Computed values

crystal; space group; case; functional; remark; substitution energy [eV]
Al6AsP2Sb3; Cm; Si substituting for As, 1 in 4; r2SCAN meta-GGA; doubtful: it includes the strain energy of another functional's geometry; 1.71